Within r²SCAN, an O atom (bonded to 3 In and 1 Zn; 3.93 Å from the defect) at an O vacancy with one H 3.6 Å away (charge -1; as H on metal; the missing O was bonded to 1 In and 3 Zn; the metals nearest to the vacant site are In at 2.0 Å, Zn at 2.1 Å, In at 2.4 Å, In at 2.6 Å and Zn at 3.1 Å) in amorphous indium zinc oxide with an atomic In:Zn ratio of 1:1 (remark: not checked against measurements; a learned potential made the glass; it may ionize in a larger cell; metals trap two of the electrons, and in HSE06 such forms are almost never as stable as charge +1; without the cell's charged background, about 0.2 eV higher per unit of positive charge; with the core hole its sign may differ) is found to have an initial-state O 1s binding-energy shift (relative to its element's mean in the defect-free film) of 0.67 eV and an initial-state O 1s binding-energy shift (relative to the same atom without the defect) of 0.19 eV.

Within r²SCAN, an O atom (bonded to 1 In, 1 Ga and 2 Zn; to 1 Ga and 2 Zn without the defect; 3.56 Å from the defect) at interstitial H (charge -1; as a hydroxyl; nearest metals Zn at 2.5 Å, Zn at 2.6 Å, In at 2.7 Å, In at 2.8 Å and In at 3.1 Å) in amorphous 1:3:6 indium-gallium-zinc oxide (remark: not checked against measurements; a learned potential made the glass; metals trap two of the electrons, and in HSE06 such forms are almost never as stable as charge +1; without the cell's charged background, about 0.2 eV higher per unit of positive charge; with the core hole its sign may differ) is found to have an initial-state O 1s binding-energy shift (relative to its element's mean in the defect-free film) of -0.04 eV and an initial-state O 1s binding-energy shift (relative to the same atom without the defect) of 0.34 eV.

Within r²SCAN, an O atom (bonded to 2 Ga and 2 Zn; to 2 Ga and 1 Zn without the defect; 2.78 Å from the defect) at interstitial H (charge -1; as H on metal; nearest metals Zn at 1.7 Å, Zn at 1.8 Å, Ga at 3.0 Å, Ga at 3.1 Å and Ga at 3.1 Å) in amorphous gallium zinc oxide with an atomic Ga:Zn ratio of 1:1 (remark: not checked against measurements; a learned potential made the glass; usually not the lowest form at this charge; without the cell's charged background, about 0.2 eV higher per unit of positive charge; with the core hole its sign may differ) is found to have an initial-state O 1s binding-energy shift (relative to its element's mean in the defect-free film) of -0.53 eV and an initial-state O 1s binding-energy shift (relative to the same atom without the defect) of -0.46 eV.

An O atom (bonded to 3 Ga; 2.64 Å from the defect) at an O vacancy (charge 0; the missing O was bonded to 3 Ga; nearest metals Ga at 1.5 Å, Ga at 1.6 Å, Ga at 2.1 Å, Ga at 3.2 Å and Ga at 3.4 Å) in amorphous Ga2O3 was studied in r²SCAN (remark: not checked against measurements; a learned potential made the glass; with the core hole its sign may differ), where its initial-state O 1s binding-energy shift (relative to its element's mean in the defect-free film) equals 0.62 eV and its initial-state O 1s binding-energy shift (relative to the same atom without the defect) equals 0.55 eV.

An O atom (bonded to 4 Zn; 3.96 Å from the defect) at interstitial H (charge +1; as a hydroxyl; nearest metals Zn at 2.4 Å, In at 2.6 Å, In at 2.7 Å, In at 2.7 Å and Zn at 3.0 Å) in amorphous indium zinc oxide with an atomic In:Zn ratio of 2:1 was studied in r²SCAN (remark: not checked against measurements; a learned potential made the glass; includes a lasting rearrangement of the glass; without the cell's charged background, about 0.2 eV higher per unit of positive charge; with the core hole its sign may differ), where its initial-state O 1s binding-energy shift (relative to its element's mean in the defect-free film) equals -0.35 eV and its initial-state O 1s binding-energy shift (relative to the same atom without the defect) equals -0.20 eV.

Within r²SCAN, an O atom (bonded to 2 In, 1 Ga and 1 Zn; 3.84 Å from the defect) at an O vacancy holding one H (charge -1; as H on metal; the missing O was bonded to 1 In, 1 Ga and 1 Zn; nearest metals Ga at 1.8 Å, Zn at 1.9 Å, Zn at 2.5 Å, In at 2.7 Å and Ga at 3.6 Å) in amorphous 2:1:2 indium-gallium-zinc oxide (remark: not checked against measurements; a learned potential made the glass; it may ionize in a larger cell; metals trap two of the electrons, and in HSE06 such forms are almost never as stable as charge +1; without the cell's charged background, about 0.2 eV higher per unit of positive charge; with the core hole its sign may differ) is found to have an initial-state O 1s binding-energy shift (relative to its element's mean in the defect-free film) of 0.23 eV and an initial-state O 1s binding-energy shift (relative to the same atom without the defect) of -0.19 eV.

An O atom (bonded to 2 In and 1 Ga; 2.31 Å from the defect) at an O vacancy with one H 2.5 Å away (charge -1; as H on metal; the missing O was bonded to 2 In, 1 Ga and 1 Zn; the metals nearest to the vacant site are In at 1.6 Å, Ga at 1.7 Å, Zn at 2.3 Å, In at 2.6 Å and In at 3.5 Å) in amorphous 2:3:1 indium-gallium-zinc oxide was studied in r²SCAN (remark: not checked against measurements; a learned potential made the glass; metals trap two of the electrons, and in HSE06 such forms are almost never as stable as charge +1; without the cell's charged background, about 0.2 eV higher per unit of positive charge; with the core hole its sign may differ), where its initial-state O 1s binding-energy shift (relative to its element's mean in the defect-free film) equals -0.16 eV and its initial-state O 1s binding-energy shift (relative to the same atom without the defect) equals 0.11 eV.

Within r²SCAN, an O atom (bonded to 4 In; to 3 In and 1 Ga without the defect; 3.28 Å from the defect) at interstitial H (charge -1; as H on metal; nearest metals In at 1.7 Å, In at 2.1 Å, In at 2.9 Å, Ga at 3.0 Å and In at 3.6 Å) in amorphous In-Ga oxide (In:Ga = 3:1) (remark: not checked against measurements; a learned potential made the glass; usually not the lowest form at this charge; includes a lasting rearrangement of the glass; without the cell's charged background, about 0.2 eV higher per unit of positive charge; with the core hole its sign may differ) is found to have an initial-state O 1s binding-energy shift (relative to its element's mean in the defect-free film) of -0.07 eV and an initial-state O 1s binding-energy shift (relative to the same atom without the defect) of -0.05 eV.

Within r²SCAN, an O atom (bonded to 2 Ga and 1 Zn; 3.91 Å from the defect) at an O vacancy (charge +2; the missing O was bonded to 2 Ga and 1 Zn; nearest metals Ga at 1.9 Å, Ga at 2.0 Å, Zn at 2.0 Å, Zn at 3.2 Å and Ga at 3.3 Å) in amorphous gallium zinc oxide with an atomic Ga:Zn ratio of 2:1 (remark: not checked against measurements; a learned potential made the glass; includes a lasting rearrangement of the glass; without the cell's charged background, about 0.2 eV higher per unit of positive charge; with the core hole its sign may differ) is found to have an initial-state O 1s binding-energy shift (relative to its element's mean in the defect-free film) of -0.48 eV and an initial-state O 1s binding-energy shift (relative to the same atom without the defect) of 0.03 eV.

Within r²SCAN, an O atom (bonded to 3 In and 1 Zn; 3.00 Å from the defect) (the higher in shift of 2 such) at an O vacancy (charge +2; the missing O was bonded to 1 In and 2 Zn; nearest metals In at 2.2 Å, Zn at 2.3 Å, Zn at 2.5 Å, In at 3.2 Å and In at 3.7 Å) in amorphous indium zinc oxide with an atomic In:Zn ratio of 5:1 (remark: not checked against measurements; a learned potential made the glass; without the cell's charged background, about 0.2 eV higher per unit of positive charge; with the core hole its sign may differ) is found to have an initial-state O 1s binding-energy shift (relative to its element's mean in the defect-free film) of 0.60 eV and an initial-state O 1s binding-energy shift (relative to the same atom without the defect) of 0.44 eV.

An O atom (bonded to 2 Ga and 1 Zn; 3.68 Å from the defect) at an O vacancy (charge +2; the missing O was bonded to 2 Ga and 1 Zn; nearest metals Zn at 2.0 Å, Ga at 2.3 Å, Ga at 2.6 Å, In at 3.0 Å and Ga at 3.7 Å) in amorphous In-Ga-Zn oxide (In:Ga:Zn = 1:4:1) was studied in r²SCAN (remark: not checked against measurements; a learned potential made the glass; includes a lasting rearrangement of the glass; without the cell's charged background, about 0.2 eV higher per unit of positive charge; with the core hole its sign may differ), where its initial-state O 1s binding-energy shift (relative to its element's mean in the defect-free film) equals 0.03 eV and its initial-state O 1s binding-energy shift (relative to the same atom without the defect) equals 0.00 eV.

An O atom (bonded to 1 In, 1 Ga and 1 Zn; 2.61 Å from the defect) at an O vacancy (charge +2; the missing O was bonded to 1 In, 2 Ga and 1 Zn; nearest metals In at 2.3 Å, Zn at 2.4 Å, Ga at 2.6 Å, Ga at 2.7 Å and Ga at 3.1 Å) in amorphous 3:2:1 indium-gallium-zinc oxide was studied in r²SCAN (remark: not checked against measurements; a learned potential made the glass; without the cell's charged background, about 0.2 eV higher per unit of positive charge; with the core hole its sign may differ), where its initial-state O 1s binding-energy shift (relative to its element's mean in the defect-free film) equals 0.26 eV and its initial-state O 1s binding-energy shift (relative to the same atom without the defect) equals 0.24 eV.

Within r²SCAN, an O atom (bonded to 1 In and 2 Ga; 2.81 Å from the defect) at an O vacancy with one H 3.0 Å away (charge -1; as H on metal; the missing O was bonded to 3 Ga; the metals nearest to the vacant site are Ga at 1.4 Å, Ga at 1.7 Å, Ga at 2.2 Å, Ga at 3.5 Å and Ga at 3.5 Å) in amorphous In-Ga oxide (In:Ga = 1:5) (remark: not checked against measurements; a learned potential made the glass; metals trap two of the electrons, and in HSE06 such forms are almost never as stable as charge +1; includes a lasting rearrangement of the glass; without the cell's charged background, about 0.2 eV higher per unit of positive charge; with the core hole its sign may differ) is found to have an initial-state O 1s binding-energy shift (relative to its element's mean in the defect-free film) of 0.26 eV and an initial-state O 1s binding-energy shift (relative to the same atom without the defect) of -0.17 eV.

Within r²SCAN, an O atom (bonded to 1 Ga and 3 Zn; 2.76 Å from the defect) at an O vacancy with one H 2.8 Å away (charge -1; as H on metal; the missing O was bonded to 1 Ga and 2 Zn; the metals nearest to the vacant site are Zn at 1.5 Å, Ga at 1.6 Å, Zn at 1.9 Å, Zn at 3.2 Å and Zn at 3.5 Å) in amorphous gallium zinc oxide with an atomic Ga:Zn ratio of 1:5 (remark: not checked against measurements; a learned potential made the glass; metals trap two of the electrons, and in HSE06 such forms are almost never as stable as charge +1; without the cell's charged background, about 0.2 eV higher per unit of positive charge; with the core hole its sign may differ) is found to have an initial-state O 1s binding-energy shift (relative to its element's mean in the defect-free film) of 0.00 eV and an initial-state O 1s binding-energy shift (relative to the same atom without the defect) of -0.24 eV.

Within r²SCAN, an O atom (of a hydroxyl; neighbours In at 2.13 Å (which has 5 O), In at 2.16 Å (5 O); H at 0.983 Å; 0.98 Å from the defect) at interstitial H (charge -1; as a hydroxyl; nearest metals In at 2.4 Å, In at 2.7 Å, In at 2.7 Å, In at 3.0 Å and Ga at 3.2 Å) in amorphous 3:1:1 indium-gallium-zinc oxide (remark: not checked against measurements; a learned potential made the glass; the structure isn't a minimum in HSE06; it may ionize in a larger cell; metals trap two of the electrons, and in HSE06 such forms are almost never as stable as charge +1; without the cell's charged background, about 0.2 eV higher per unit of positive charge; with the core hole its sign may differ) is found to have an initial-state O 1s binding-energy shift (relative to its element's mean in the defect-free film) of 0.74 eV and an initial-state O 1s binding-energy shift (relative to the same atom without the defect) of 1.05 eV.

Within r²SCAN, an O atom (bonded to 1 Ga and 2 Zn; 2.81 Å from the defect) at interstitial H (charge -1; as H on metal; nearest metals Zn at 1.7 Å, Zn at 1.7 Å, Zn at 2.6 Å, Ga at 2.7 Å and Zn at 2.7 Å) in amorphous gallium zinc oxide with an atomic Ga:Zn ratio of 1:2 (remark: not checked against measurements; a learned potential made the glass; usually not the lowest form at this charge; without the cell's charged background, about 0.2 eV higher per unit of positive charge; with the core hole its sign may differ) is found to have an initial-state O 1s binding-energy shift (relative to its element's mean in the defect-free film) of -0.07 eV and an initial-state O 1s binding-energy shift (relative to the same atom without the defect) of -0.16 eV.

An O atom (bonded to 2 In, 1 Ga and 1 Zn; 3.03 Å from the defect) at interstitial H (charge +1; as a hydroxyl; nearest metals Zn at 2.4 Å, Zn at 2.5 Å, In at 2.6 Å, Ga at 2.6 Å and Ga at 2.8 Å) in amorphous 4:1:1 indium-gallium-zinc oxide was studied in r²SCAN (remark: not checked against measurements; a learned potential made the glass; without the cell's charged background, about 0.2 eV higher per unit of positive charge; with the core hole its sign may differ), where its initial-state O 1s binding-energy shift (relative to its element's mean in the defect-free film) equals 0.31 eV and its initial-state O 1s binding-energy shift (relative to the same atom without the defect) equals 0.13 eV.

An O atom (bonded to 2 In and 2 Zn; 3.24 Å from the defect) at an O vacancy holding one H (charge +1; as H on metal; the missing O was bonded to 1 In, 1 Ga and 1 Zn; nearest metals Ga at 1.7 Å, Zn at 1.8 Å, In at 2.3 Å, Zn at 3.4 Å and In at 3.5 Å) in amorphous 5:1:3 indium-gallium-zinc oxide was studied in r²SCAN (remark: not checked against measurements; a learned potential made the glass; without the cell's charged background, about 0.2 eV higher per unit of positive charge; with the core hole its sign may differ), where its initial-state O 1s binding-energy shift (relative to its element's mean in the defect-free film) equals -0.31 eV and its initial-state O 1s binding-energy shift (relative to the same atom without the defect) equals 0.01 eV.

An O atom (bonded to 2 In and 2 Zn; 2.74 Å from the defect) at interstitial H (charge -1; as H on metal; nearest metals In at 1.8 Å, In at 2.1 Å, Zn at 2.2 Å, Zn at 2.4 Å and Zn at 3.2 Å) in amorphous 1:1:4 indium-gallium-zinc oxide was studied in r²SCAN (remark: not checked against measurements; a learned potential made the glass; usually not the lowest form at this charge; without the cell's charged background, about 0.2 eV higher per unit of positive charge; with the core hole its sign may differ), where its initial-state O 1s binding-energy shift (relative to its element's mean in the defect-free film) equals 0.31 eV and its initial-state O 1s binding-energy shift (relative to the same atom without the defect) equals -0.49 eV.

An O atom (bonded to 1 In, 1 Ga and 2 Zn; 2.43 Å from the defect) at interstitial H (charge -1; as H on metal; nearest metals Ga at 1.7 Å, In at 1.9 Å, Zn at 2.8 Å, Zn at 2.9 Å and Zn at 3.2 Å) in amorphous 1:1:2 indium-gallium-zinc oxide was studied in r²SCAN (remark: not checked against measurements; a learned potential made the glass; usually not the lowest form at this charge; without the cell's charged background, about 0.2 eV higher per unit of positive charge; with the core hole its sign may differ), where its initial-state O 1s binding-energy shift (relative to its element's mean in the defect-free film) equals 0.20 eV and its initial-state O 1s binding-energy shift (relative to the same atom without the defect) equals -0.05 eV.

An O atom (bonded to 4 In; 3.51 Å from the defect) at interstitial H (charge +1; as a hydroxyl; nearest metals In at 2.6 Å, In at 2.7 Å, In at 2.7 Å, In at 2.9 Å and In at 2.9 Å) in amorphous In2O3 was studied in r²SCAN (remark: not checked against measurements; a learned potential made the glass; without the cell's charged background, about 0.2 eV higher per unit of positive charge; with the core hole its sign may differ), where its initial-state O 1s binding-energy shift (relative to its element's mean in the defect-free film) equals 0.19 eV and its initial-state O 1s binding-energy shift (relative to the same atom without the defect) equals -0.03 eV.

An O atom (bonded to 3 Ga; 2.66 Å from the defect) at an O vacancy holding one H (charge +1; as H on metal; the missing O was bonded to 3 Ga; nearest metals Ga at 1.9 Å, Ga at 1.9 Å, Ga at 2.6 Å, In at 3.2 Å and Ga at 3.3 Å) in amorphous indium gallium oxide with an atomic In:Ga ratio of 1:2 was studied in r²SCAN (remark: not checked against measurements; a learned potential made the glass; without the cell's charged background, about 0.2 eV higher per unit of positive charge; with the core hole its sign may differ), where its initial-state O 1s binding-energy shift (relative to its element's mean in the defect-free film) equals 0.03 eV and its initial-state O 1s binding-energy shift (relative to the same atom without the defect) equals -0.15 eV.

An O atom (bonded to 3 In and 1 Zn; 3.52 Å from the defect) at an O vacancy with one H 2.6 Å away (charge -1; as H on metal; the missing O was bonded to 3 In; the metals nearest to the vacant site are In at 1.9 Å, In at 2.2 Å, In at 2.3 Å, In at 2.9 Å and Zn at 3.2 Å) in amorphous 10:1:1 indium-gallium-zinc oxide was studied in r²SCAN (remark: not checked against measurements; a learned potential made the glass; it may ionize in a larger cell; metals trap two of the electrons, and in HSE06 such forms are almost never as stable as charge +1; without the cell's charged background, about 0.2 eV higher per unit of positive charge; with the core hole its sign may differ), where its initial-state O 1s binding-energy shift (relative to its element's mean in the defect-free film) equals 0.04 eV and its initial-state O 1s binding-energy shift (relative to the same atom without the defect) equals -0.28 eV.

An O atom (bonded to 3 Ga and 1 Zn; to 2 Ga and 1 Zn without the defect; 2.72 Å from the defect) at interstitial H (charge -1; as a hydroxyl; nearest metals Ga at 2.4 Å, Ga at 2.5 Å, Ga at 2.5 Å, Ga at 2.6 Å and Zn at 2.6 Å) in amorphous gallium zinc oxide with an atomic Ga:Zn ratio of 5:1 was studied in r²SCAN (remark: not checked against measurements; a learned potential made the glass; metals trap two of the electrons; includes a lasting rearrangement of the glass; without the cell's charged background, about 0.2 eV higher per unit of positive charge; with the core hole its sign may differ), where its initial-state O 1s binding-energy shift (relative to its element's mean in the defect-free film) equals 0.33 eV and its initial-state O 1s binding-energy shift (relative to the same atom without the defect) equals 0.78 eV.